Relaxed structures from a DFT study of a neutral N atom on C's site in H-covered diamond(110)

They can include metastable forms and reference structures, such as a clean host or a free molecule. Learned potentials proposed many of the starting structures, and made any amorphous part.

A slab (C191H48N, net moment 1 μB), relaxed in r2SCAN+rVV10 with the first 48 atoms held:
240
Lattice="10.0618 0 0 0 10.6722 0 0 0 22.5" pbc="T T F"
H 0 0.266 6
H 2.515 0.266 6
H 5.031 0.266 6
H 7.546 0.266 6
H 1.258 2.402 6
H 3.773 2.402 6
H 6.289 2.402 6
H 8.804 2.402 6
H 0 3.823 6
H 2.515 3.823 6
H 5.031 3.823 6
H 7.546 3.823 6
H 1.258 5.96 6
H 3.773 5.96 6
H 6.289 5.96 6
H 8.804 5.96 6
H 0 7.381 6
H 2.515 7.381 6
H 5.031 7.381 6
H 7.546 7.381 6
H 1.258 9.517 6
H 3.773 9.517 6
H 6.289 9.517 6
H 8.804 9.517 6
C 0 0.889 6.882
C 2.515 0.889 6.882
C 5.031 0.889 6.882
C 7.546 0.889 6.882
C 1.258 1.779 6.882
C 3.773 1.779 6.882
C 6.289 1.779 6.882
C 8.804 1.779 6.882
C 0 4.447 6.882
C 2.515 4.447 6.882
C 5.031 4.447 6.882
C 7.546 4.447 6.882
C 1.258 5.336 6.882
C 3.773 5.336 6.882
C 6.289 5.336 6.882
C 8.804 5.336 6.882
C 0 8.004 6.882
C 2.515 8.004 6.882
C 5.031 8.004 6.882
C 7.546 8.004 6.882
C 1.258 8.893 6.882
C 3.773 8.893 6.882
C 6.289 8.893 6.882
C 8.804 8.893 6.882
C 2.516 -0.001 8.126
C 7.546 -0.001 8.126
C 1.257 2.669 8.126
C 3.773 2.67 8.126
C 6.289 2.67 8.126
C 8.804 2.669 8.126
C 0 3.556 8.126
C 2.515 3.556 8.125
C 5.031 3.553 8.126
C 7.547 3.556 8.125
C 1.258 6.227 8.126
C 3.773 6.228 8.125
C 6.288 6.228 8.125
C 8.804 6.227 8.126
C 0 7.114 8.126
C 2.515 7.113 8.126
C 5.031 7.114 8.125
C 7.547 7.113 8.126
C 1.258 9.784 8.127
C 3.773 9.784 8.126
C 6.289 9.784 8.126
C 8.804 9.784 8.127
C 0 10.67 8.126
C 5.031 10.67 8.125
C 0 0.888 9.385
C 2.515 0.89 9.386
C 5.031 0.888 9.385
C 7.546 0.89 9.386
C 1.258 1.779 9.385
C 3.776 1.78 9.383
C 6.286 1.78 9.383
C 8.804 1.779 9.385
C 0 4.446 9.384
C 2.514 4.446 9.383
C 7.548 4.446 9.383
C 5.031 4.453 9.386
C 1.257 5.337 9.384
C 3.771 5.336 9.383
C 6.291 5.336 9.383
C 8.805 5.337 9.384
C 0 8.004 9.385
C 2.517 8.003 9.385
C 5.031 8.004 9.383
C 7.545 8.003 9.385
C 1.258 8.893 9.386
C 3.773 8.894 9.385
C 6.289 8.894 9.385
C 8.804 8.893 9.386
C 0 0 10.643
C 2.516 0 10.643
C 5.031 -0.001 10.643
C 7.546 0 10.643
C 1.256 2.666 10.643
C 3.769 2.669 10.648
C 6.292 2.669 10.648
C 8.805 2.666 10.643
C 5.031 3.548 10.629
C 0 3.558 10.642
C 2.513 3.558 10.641
C 7.548 3.558 10.641
C 1.257 6.225 10.642
C 3.779 6.224 10.639
C 6.283 6.224 10.639
C 8.805 6.225 10.642
C 0 7.116 10.643
C 2.514 7.114 10.645
C 5.031 7.118 10.643
C 7.548 7.114 10.645
C 1.258 9.782 10.643
C 3.773 9.782 10.643
C 6.289 9.782 10.643
C 8.804 9.782 10.643
C 0 0.888 11.901
C 2.514 0.888 11.901
C 5.031 0.887 11.901
C 7.548 0.888 11.901
C 1.257 1.778 11.901
C 3.773 1.776 11.901
C 6.288 1.776 11.901
C 8.805 1.778 11.901
C 0 4.444 11.901
C 2.517 4.44 11.901
N 5.031 4.446 11.9
C 7.545 4.44 11.901
C 1.258 5.34 11.901
C 3.76 5.346 11.901
C 6.302 5.346 11.901
C 8.804 5.34 11.901
C 0 8.004 11.901
C 2.516 8.004 11.901
C 5.031 8.006 11.901
C 7.546 8.004 11.901
C 1.257 8.894 11.901
C 3.773 8.894 11.901
C 6.289 8.894 11.901
C 8.804 8.894 11.901
C 0 0 13.16
C 2.516 0.001 13.159
C 5.031 0 13.16
C 7.546 0.001 13.159
C 1.256 2.666 13.159
C 3.769 2.668 13.153
C 6.293 2.668 13.153
C 8.806 2.666 13.159
C 5.031 3.549 13.17
C 0 3.558 13.16
C 2.513 3.558 13.161
C 7.549 3.558 13.161
C 1.257 6.224 13.16
C 3.779 6.223 13.162
C 6.283 6.223 13.162
C 8.805 6.224 13.16
C 0 7.117 13.159
C 2.514 7.115 13.157
C 5.031 7.118 13.159
C 7.548 7.115 13.157
C 1.258 9.782 13.159
C 3.773 9.782 13.16
C 6.289 9.782 13.16
C 8.804 9.782 13.159
C 0 0.892 14.421
C 2.516 0.893 14.419
C 5.031 0.892 14.42
C 7.546 0.893 14.419
C 1.258 1.776 14.421
C 3.776 1.777 14.421
C 6.286 1.777 14.421
C 8.804 1.776 14.421
C 0 4.449 14.422
C 2.514 4.449 14.422
C 7.548 4.449 14.422
C 5.031 4.456 14.415
C 1.257 5.334 14.421
C 3.771 5.333 14.421
C 6.291 5.333 14.421
C 8.805 5.334 14.421
C 0 8.007 14.421
C 2.517 8.005 14.421
C 5.031 8.007 14.422
C 7.545 8.005 14.421
C 1.258 8.89 14.42
C 3.773 8.891 14.42
C 6.289 8.891 14.42
C 8.804 8.89 14.42
C 3.773 2.687 15.65
C 6.288 2.687 15.65
C 5.031 3.538 15.645
C 1.258 2.685 15.653
C 8.804 2.685 15.653
C 0 3.54 15.653
C 2.515 3.54 15.652
C 7.547 3.54 15.652
C 1.258 6.243 15.653
C 3.774 6.243 15.652
C 6.288 6.243 15.652
C 8.804 6.243 15.653
C 0 7.097 15.653
C 2.516 7.096 15.652
C 5.031 7.097 15.652
C 7.546 7.096 15.652
C 1.259 9.801 15.651
C 3.773 9.801 15.652
C 6.288 9.801 15.652
C 8.803 9.801 15.651
C 0 10.654 15.652
C 2.517 10.656 15.651
C 5.031 10.655 15.652
C 7.545 10.656 15.651
H 0 0.573 16.57
H 2.516 0.575 16.569
H 5.031 0.574 16.57
H 7.545 0.575 16.569
H 1.259 2.093 16.57
H 3.778 2.095 16.568
H 6.284 2.095 16.568
H 8.803 2.093 16.57
H 0 4.132 16.571
H 2.516 4.132 16.57
H 5.031 4.143 16.554
H 7.546 4.132 16.57
H 3.773 5.648 16.568
H 6.288 5.648 16.568
H 1.258 5.65 16.571
H 8.804 5.65 16.571
H 0 7.69 16.57
H 2.518 7.689 16.569
H 5.031 7.688 16.57
H 7.544 7.689 16.569
H 1.26 9.209 16.57
H 3.773 9.21 16.571
H 6.288 9.21 16.571
H 8.802 9.209 16.57

A slab (C191H48N, net moment 1 μB), relaxed in r2SCAN+rVV10 with the first 48 atoms held:
240
Lattice="10.0618 0 0 0 10.6722 0 0 0 22.5" pbc="T T F"
H 0 0.266 6
H 2.515 0.266 6
H 5.031 0.266 6
H 7.546 0.266 6
H 1.258 2.402 6
H 3.773 2.402 6
H 6.289 2.402 6
H 8.804 2.402 6
H 0 3.823 6
H 2.515 3.823 6
H 5.031 3.823 6
H 7.546 3.823 6
H 1.258 5.96 6
H 3.773 5.96 6
H 6.289 5.96 6
H 8.804 5.96 6
H 0 7.381 6
H 2.515 7.381 6
H 5.031 7.381 6
H 7.546 7.381 6
H 1.258 9.517 6
H 3.773 9.517 6
H 6.289 9.517 6
H 8.804 9.517 6
C 0 0.889 6.882
C 2.515 0.889 6.882
C 5.031 0.889 6.882
C 7.546 0.889 6.882
C 1.258 1.779 6.882
C 3.773 1.779 6.882
C 6.289 1.779 6.882
C 8.804 1.779 6.882
C 0 4.447 6.882
C 2.515 4.447 6.882
C 5.031 4.447 6.882
C 7.546 4.447 6.882
C 1.258 5.336 6.882
C 3.773 5.336 6.882
C 6.289 5.336 6.882
C 8.804 5.336 6.882
C 0 8.004 6.882
C 2.515 8.004 6.882
C 5.031 8.004 6.882
C 7.546 8.004 6.882
C 1.258 8.893 6.882
C 3.773 8.893 6.882
C 6.289 8.893 6.882
C 8.804 8.893 6.882
C 2.517 0 8.126
C 7.545 0 8.126
C 1.257 2.669 8.126
C 3.771 2.67 8.125
C 6.291 2.67 8.125
C 8.805 2.669 8.126
C 5.031 3.549 8.128
C 0 3.556 8.126
C 2.514 3.556 8.125
C 7.548 3.556 8.125
C 1.258 6.227 8.126
C 3.776 6.227 8.124
C 6.286 6.227 8.124
C 8.804 6.227 8.126
C 0 7.114 8.126
C 2.515 7.113 8.127
C 5.031 7.114 8.126
C 7.547 7.113 8.127
C 1.258 9.785 8.127
C 3.773 9.784 8.126
C 6.289 9.784 8.126
C 8.804 9.785 8.127
C 0 10.671 8.126
C 5.031 10.67 8.125
C 0 0.888 9.385
C 2.514 0.889 9.388
C 5.031 0.886 9.386
C 7.548 0.889 9.388
C 1.257 1.779 9.385
C 3.779 1.781 9.382
C 6.283 1.781 9.382
C 8.805 1.779 9.385
C 0 4.446 9.385
C 2.513 4.446 9.383
C 7.548 4.446 9.383
C 5.031 4.456 9.371
C 1.256 5.338 9.385
C 3.769 5.335 9.391
C 6.292 5.335 9.391
C 8.805 5.338 9.385
C 0 8.004 9.385
C 2.516 8.004 9.385
C 5.031 8.005 9.385
C 7.546 8.004 9.385
C 1.258 8.894 9.385
C 3.773 8.894 9.385
C 6.289 8.894 9.385
C 8.804 8.894 9.385
C 0 0 10.643
C 2.516 0 10.643
C 7.546 0 10.643
C 1.258 2.664 10.643
C 3.76 2.658 10.643
C 6.302 2.658 10.643
C 8.804 2.664 10.643
C 0 3.56 10.643
C 2.517 3.564 10.643
N 5.031 3.558 10.643
C 7.545 3.564 10.643
C 1.257 6.226 10.643
C 3.773 6.228 10.643
C 6.288 6.228 10.643
C 8.805 6.226 10.643
C 0 7.116 10.643
C 2.514 7.116 10.643
C 5.031 7.117 10.643
C 7.548 7.116 10.643
C 1.257 9.782 10.643
C 3.773 9.782 10.643
C 6.289 9.782 10.643
C 8.804 9.782 10.643
C 5.031 10.671 10.643
C 0 0.888 11.901
C 2.514 0.89 11.899
C 5.031 0.886 11.901
C 7.548 0.89 11.899
C 1.257 1.779 11.902
C 3.779 1.78 11.905
C 6.283 1.78 11.905
C 8.805 1.779 11.902
C 0 4.446 11.902
C 2.513 4.446 11.903
C 7.549 4.446 11.903
C 5.031 4.456 11.914
C 1.256 5.338 11.901
C 3.769 5.335 11.895
C 6.293 5.335 11.895
C 8.805 5.338 11.901
C 0 8.004 11.901
C 2.516 8.004 11.901
C 5.031 8.005 11.902
C 7.546 8.004 11.901
C 1.258 8.894 11.901
C 3.773 8.894 11.902
C 6.289 8.894 11.902
C 8.804 8.894 11.901
C 0 0.001 13.16
C 2.517 0.002 13.16
C 5.031 0 13.161
C 7.545 0.002 13.16
C 1.257 2.667 13.161
C 3.771 2.667 13.161
C 6.291 2.667 13.161
C 8.805 2.667 13.161
C 0 3.559 13.161
C 2.514 3.558 13.161
C 5.031 3.551 13.156
C 7.548 3.558 13.161
C 1.258 6.224 13.16
C 3.776 6.224 13.161
C 6.286 6.224 13.161
C 8.804 6.225 13.16
C 0 7.116 13.159
C 2.515 7.115 13.158
C 5.031 7.116 13.159
C 7.546 7.115 13.158
C 1.258 9.783 13.159
C 3.773 9.782 13.159
C 6.289 9.782 13.159
C 8.804 9.783 13.159
C 0 0.892 14.421
C 2.515 0.892 14.421
C 5.031 0.892 14.421
C 7.547 0.892 14.421
C 1.257 1.776 14.422
C 3.773 1.775 14.421
C 6.288 1.775 14.421
C 8.804 1.776 14.422
C 0 4.45 14.422
C 2.515 4.45 14.422
C 7.547 4.45 14.422
C 5.031 4.453 14.418
C 1.257 5.334 14.421
C 3.773 5.333 14.42
C 6.289 5.333 14.42
C 8.805 5.334 14.421
C 0 8.007 14.42
C 2.516 8.006 14.42
C 5.031 8.007 14.421
C 7.546 8.006 14.42
C 1.258 8.891 14.42
C 3.773 8.891 14.421
C 6.289 8.891 14.421
C 8.803 8.891 14.42
C 5.031 3.539 15.647
C 1.258 2.686 15.653
C 3.773 2.687 15.651
C 6.289 2.687 15.651
C 8.804 2.686 15.653
C 0 3.54 15.653
C 2.515 3.54 15.652
C 7.547 3.54 15.652
C 1.258 6.244 15.652
C 3.774 6.243 15.652
C 6.288 6.243 15.652
C 8.804 6.244 15.652
C 0 7.098 15.652
C 2.516 7.097 15.652
C 5.031 7.097 15.652
C 7.546 7.097 15.652
C 1.258 9.8 15.652
C 3.773 9.8 15.652
C 6.289 9.8 15.652
C 8.804 9.8 15.652
C 0 10.654 15.652
C 2.516 10.654 15.652
C 5.031 10.654 15.653
C 7.546 10.654 15.652
H 0 0.574 16.57
H 2.516 0.575 16.569
H 5.031 0.575 16.57
H 7.546 0.575 16.569
H 1.258 2.093 16.57
H 3.776 2.093 16.568
H 6.286 2.093 16.568
H 8.804 2.093 16.57
H 0 4.133 16.57
H 2.516 4.133 16.569
H 5.031 4.138 16.56
H 7.546 4.133 16.569
H 3.773 5.649 16.568
H 6.289 5.649 16.568
H 1.257 5.651 16.57
H 8.804 5.651 16.57
H 0 7.691 16.569
H 2.517 7.69 16.569
H 5.031 7.69 16.57
H 7.545 7.69 16.569
H 1.259 9.207 16.569
H 3.773 9.208 16.57
H 6.289 9.208 16.57
H 8.803 9.207 16.569

A slab (C191H47N), relaxed in r2SCAN+rVV10 with the first 48 atoms held:
239
Lattice="10.0618 0 0 0 10.6722 0 0 0 22.5" pbc="T T F"
H 0 0.266 6
H 2.515 0.266 6
H 5.031 0.266 6
H 7.546 0.266 6
H 1.258 2.402 6
H 3.773 2.402 6
H 6.289 2.402 6
H 8.804 2.402 6
H 0 3.823 6
H 2.515 3.823 6
H 5.031 3.823 6
H 7.546 3.823 6
H 1.258 5.96 6
H 3.773 5.96 6
H 6.289 5.96 6
H 8.804 5.96 6
H 0 7.381 6
H 2.515 7.381 6
H 5.031 7.381 6
H 7.546 7.381 6
H 1.258 9.517 6
H 3.773 9.517 6
H 6.289 9.517 6
H 8.804 9.517 6
C 0 0.889 6.882
C 2.515 0.889 6.882
C 5.031 0.889 6.882
C 7.546 0.889 6.882
C 1.258 1.779 6.882
C 3.773 1.779 6.882
C 6.289 1.779 6.882
C 8.804 1.779 6.882
C 0 4.447 6.882
C 2.515 4.447 6.882
C 5.031 4.447 6.882
C 7.546 4.447 6.882
C 1.258 5.336 6.882
C 3.773 5.336 6.882
C 6.289 5.336 6.882
C 8.804 5.336 6.882
C 0 8.004 6.882
C 2.515 8.004 6.882
C 5.031 8.004 6.882
C 7.546 8.004 6.882
C 1.258 8.893 6.882
C 3.773 8.893 6.882
C 6.289 8.893 6.882
C 8.804 8.893 6.882
C 1.258 2.67 8.126
C 3.773 2.67 8.125
C 6.289 2.67 8.125
C 8.804 2.67 8.126
C 0 3.556 8.126
C 2.515 3.556 8.125
C 5.031 3.556 8.124
C 7.547 3.556 8.125
C 1.258 6.227 8.126
C 3.773 6.227 8.125
C 6.289 6.227 8.125
C 8.804 6.228 8.126
C 0 7.113 8.126
C 2.515 7.113 8.126
C 5.031 7.113 8.125
C 7.547 7.113 8.125
C 1.258 9.785 8.126
C 3.773 9.785 8.125
C 6.289 9.785 8.125
C 8.804 9.785 8.126
C 0 10.67 8.126
C 2.515 10.67 8.125
C 5.031 10.67 8.125
C 7.547 10.67 8.125
C 0 0.889 9.385
C 2.515 0.889 9.384
C 5.031 0.889 9.383
C 7.547 0.889 9.384
C 1.257 1.779 9.384
C 3.773 1.778 9.383
C 6.289 1.778 9.383
C 8.804 1.779 9.384
C 0 4.447 9.384
C 2.515 4.447 9.383
C 5.031 4.447 9.381
C 7.547 4.447 9.383
C 1.257 5.337 9.384
C 3.773 5.337 9.383
C 6.289 5.336 9.383
C 8.804 5.337 9.384
C 0 8.004 9.385
C 2.515 8.004 9.385
C 5.031 8.004 9.384
C 7.547 8.004 9.384
C 1.258 8.894 9.385
C 3.773 8.894 9.384
C 6.289 8.894 9.384
C 8.804 8.894 9.385
C 0 0 10.644
C 2.515 0 10.642
C 5.031 -0.001 10.641
C 7.547 0 10.642
C 1.258 2.668 10.642
C 3.773 2.668 10.639
C 6.289 2.668 10.639
C 8.804 2.668 10.642
C 0 3.558 10.642
C 2.515 3.558 10.641
C 5.031 3.557 10.637
C 7.547 3.557 10.641
C 1.257 6.226 10.642
C 3.773 6.226 10.641
C 6.289 6.226 10.641
C 8.804 6.226 10.642
C 0 7.116 10.643
C 2.515 7.115 10.642
C 5.031 7.115 10.641
C 7.547 7.115 10.642
C 1.258 9.783 10.643
C 3.773 9.782 10.642
C 6.289 9.782 10.642
C 8.804 9.783 10.643
C 0 0.889 11.902
C 2.515 0.889 11.9
C 5.031 0.888 11.898
C 7.546 0.889 11.9
C 1.258 1.779 11.901
C 3.773 1.778 11.896
C 6.289 1.778 11.896
C 8.804 1.779 11.901
C 0 4.447 11.901
C 2.515 4.447 11.898
C 5.031 4.447 11.891
C 7.547 4.447 11.898
C 1.257 5.337 11.9
C 3.773 5.336 11.897
C 6.288 5.336 11.897
C 8.804 5.337 11.9
C 0 8.005 11.903
C 2.516 8.004 11.902
C 5.031 8.004 11.9
C 7.546 8.004 11.902
C 1.258 8.894 11.903
C 3.773 8.893 11.901
C 6.289 8.893 11.901
C 8.804 8.894 11.903
C 3.774 2.668 13.149
C 6.288 2.668 13.149
C 5.031 3.558 13.141
C 0 0.002 13.162
C 2.517 0.003 13.16
C 5.031 0 13.156
C 7.545 0.002 13.16
C 1.258 2.668 13.159
C 8.804 2.668 13.158
C 0 3.558 13.159
C 2.516 3.558 13.155
C 7.546 3.559 13.155
C 1.258 6.225 13.159
C 3.776 6.222 13.156
C 6.286 6.222 13.156
C 8.804 6.225 13.159
C 0 7.116 13.16
C 2.517 7.114 13.16
C 5.031 7.115 13.157
C 7.545 7.114 13.16
C 1.259 9.784 13.162
C 3.773 9.782 13.159
C 6.289 9.782 13.159
C 8.803 9.783 13.162
C 0 0.896 14.423
C 2.519 0.899 14.422
C 5.031 0.893 14.414
C 7.542 0.898 14.422
C 1.261 1.779 14.422
C 3.781 1.782 14.413
C 6.281 1.782 14.413
C 8.801 1.779 14.422
C 0 4.449 14.421
C 5.031 4.436 14.404
C 2.518 4.452 14.415
C 7.544 4.452 14.415
C 1.258 5.333 14.42
C 3.777 5.328 14.417
C 6.285 5.328 14.417
C 8.804 5.333 14.42
C 0 8.008 14.423
C 2.518 8.004 14.424
C 5.031 8.005 14.42
C 7.544 8.004 14.424
C 1.26 8.891 14.424
C 3.774 8.889 14.42
C 6.288 8.889 14.42
C 8.802 8.891 14.424
C 3.818 2.723 15.627
C 6.244 2.723 15.627
C 2.536 3.551 15.648
N 5.031 3.575 15.604
C 7.526 3.551 15.648
C 5.031 7.091 15.648
C 3.774 9.802 15.65
C 6.287 9.802 15.65
C 5.031 10.655 15.648
C 1.271 2.688 15.654
C 8.791 2.688 15.654
C 0 3.541 15.655
C 1.259 6.241 15.652
C 3.78 6.231 15.652
C 6.282 6.231 15.652
C 8.803 6.241 15.652
C 0 7.095 15.653
C 2.521 7.087 15.655
C 7.541 7.087 15.655
C 1.26 9.805 15.654
C 8.802 9.805 15.654
C 0 10.657 15.654
C 2.52 10.659 15.653
C 7.542 10.659 15.653
H 0 0.582 16.57
H 2.527 0.585 16.569
H 5.031 0.578 16.565
H 7.535 0.585 16.569
H 1.272 2.092 16.569
H 8.79 2.092 16.569
H 3.874 2.156 16.559
H 6.188 2.156 16.559
H 0 4.138 16.569
H 2.543 4.147 16.562
H 7.519 4.147 16.562
H 1.256 5.642 16.567
H 3.809 5.616 16.554
H 6.253 5.616 16.554
H 8.805 5.642 16.567
H 0 7.69 16.57
H 2.524 7.682 16.572
H 5.031 7.685 16.566
H 7.538 7.682 16.572
H 1.262 9.209 16.571
H 3.775 9.206 16.566
H 6.286 9.206 16.566
H 8.8 9.209 16.571
